Computed values

Ti5Be2B4 (space group Imm2); r2SCAN meta-GGA; net magnetic moment 0.00 μB per atom
DyLi5S4 (space group R3m); r2SCAN meta-GGA (remark: 4f moments left out); net magnetic moment 0.00 μB per atom